Computed values

* orthorhombic ZnSiN2 (Pna21), -0.5% biaxial strain in the (001) plane: r²SCAN+D3(BJ) lowest optical phonon at the zone centre (negative if imaginary) 146.9 cm⁻¹, mean electronic relative permittivity 4.769, long-wavelength refractive index (mean over directions) 2.184; vs experiment: ZnSiN2 (Pna21): refractive index 2.205 (film, at 676.4 nm, along c, TE max guided mode, assumed to be n_z)
* In₂SnS (I-42d, no. 122), (001) in-plane biaxial strain of -1.5%: PET-OMat-S (machine-learned potential) (remark: without LO-TO splitting) highest zone-center phonon 209 cm⁻¹
* BaY₂ZnSe₅ (I4/mcm, no. 140): PBEsol electron effective mass 0.37 electron masses
* SrHfO₃ (Cmcm, no. 63), (001) in-plane biaxial strain of +3%: MACE-MPA-0+D3(BJ) (machine-learned potential) volume 14 Å³ per atom
* Ba₂Br₅ (Ibam, no. 72), (001) biaxial strain, ε_∥ = -2.25%, ε_⊥ = 0: r2SCAN calculated band gap 0.0 eV
* SrNi₂Ga₃ (P6/mmm, no. 191): PBEsol lowest optical phonon at the zone centre (negative if imaginary) 102.7 cm⁻¹, resistivity from phonons at 300 K (in the basal plane) 39.52 μΩ cm, resistivity from phonons at 300 K (along c) 21.90 μΩ cm, electron-phonon coupling constant λ 0.796, electrons' mean free path at 300 K 3.712 nm
* VSn3S5Se3 (Pm): r²SCAN+rVV10 density of states within about 0.4 eV of the Fermi level 0.201 states/eV per atom, spin polarisation near the Fermi level 72.78 %, largest spin moment on one atom 1.219 μB
* Rh2AgCu3 (P4/mmm): HSE06 (remark: doubtful) shear modulus (Hill average) 42.73 GPa, Young's modulus (Hill average) 116.6 GPa, elastic constant C11 186.5 GPa, elastic constant C12 121.7 GPa, elastic constant C13 127.2 GPa, elastic constant C33 161.4 GPa
* Ir₂CuZn₃ (Cmmm, no. 65): PBEsol lowest optical phonon at the zone centre (negative if imaginary) 55.04 cm⁻¹
* SrMgPt₂Si₂ (P-3m1, no. 164): r2SCAN phonon-limited resistivity at 300 K 17 μΩ cm
* YScF₆ (Fm-3m, no. 225): PBEsol volume 18 Å³ per atom
* Li₂LaScTe₄ (P2/m, no. 10): r2SCAN lowest optical phonon at the zone centre (negative if imaginary) 47.92 cm⁻¹
* CaPdRuGe₂ (I-4m2, no. 119): HSE06 (remark: without LO-TO splitting) highest zone-center phonon 259 cm⁻¹
* GaGeO₃ (P-31m, no. 162), -2.4% axial strain in the [11-20] direction: r2SCAN energy relative to the unstrained cell 5.233 meV/atom, uniaxial stress, positive in tension -5.553 GPa
* Cu₂HgSnTe₄ (I-42m, no. 121), shear strain of +0.75% between the [110] and [001] directions: r2SCAN lowest optical phonon at the zone centre (negative if imaginary) 36.26 cm⁻¹
* Be₃CdZn₃S₇ (R3m, no. 160): PBEsol (remark: without LO-TO splitting) highest zone-center phonon 632 cm⁻¹